Computed values

compound  space group  case  experiment  theory  remark  ΔEf [eV]
SrMg2Sn2  P4/nmm, tetragonal  neutral tin on the magnesium site (SnMg) (5-fold site), 30-atom cell, from the pure elements  -  MACE-MPA-0 (machine-learned potential)  -  0.62
Cd4ZnSeTe4  Cm  neutral Te vacancy (site 2 of 4), 30-atom cell, from the pure elements  -  MACE-MPA-0 (machine-learned potential)  -  2.48
Ba2CuWO6  I4/mmm, tetragonal  neutral oxygen vacancy (VO) (5-fold site), 30-atom cell, from the pure elements  -  optPBE-vdW  doubtful: it includes the strain energy of another functional's geometry  3.40
PdAg3  P63/mmc  neutral Pd-on-Ag antisite, 24-atom cell, Pd-rich  -  LDA  doubtful: it includes the strain energy of another functional's geometry  0.21
Au  R-3m, rhombohedral  neutral single vacancy (VAu), 27-atom cell, from the pure elements  Au (Fm-3m): vacancy formation energy 94.5 kJ/mol  HSE06+D3(BJ)  doubtful: it includes the strain energy of another functional's geometry  1.27
Pt5CuP  P4/mmm, tetragonal  neutral platinum vacancy (VPt) (12-fold site), 28-atom cell, from the pure elements  -  PET-OMAD-S (machine-learned potential)  -  1.30
Mg2Pb5S5Se2  Cm, monoclinic  neutral selenium on the sulfur site (SeS) (site 4 of 5), 42-atom cell, from the pure elements  -  r²SCAN+rVV10  -  0.23
NbW2ReSe8  Imm2, orthorhombic  neutral rhenium on the tungsten site (ReW), 24-atom cell, from the pure elements  -  r²SCAN+rVV10  doubtful: it includes the strain energy of another functional's geometry  1.43
LaPd9In2  P4/mmm, tetragonal  neutral lanthanum on the indium site (LaIn), 24-atom cell, from the pure elements  -  HSE06  doubtful: it includes the strain energy of another functional's geometry  -1.82
Pt3SnSeS7  Cm, monoclinic  neutral sulfur vacancy (VS) (site 4 of 7), 24-atom cell, from the pure elements  -  r²SCAN+D3(BJ)  -  2.42
Mg4Au5Al  P4/mmm, tetragonal  neutral interstitial boron atom (B_i), 40-atom cell, from the pure elements  -  PET-OMat-S (machine-learned potential)  doubtful  2.04
InGa3N2As2  Pm, monoclinic  neutral arsenic vacancy (VAs) (next to 4 Ga), 32-atom cell, from the pure elements  -  r²SCAN+SOC  doubtful: it includes the strain energy of another functional's geometry  1.25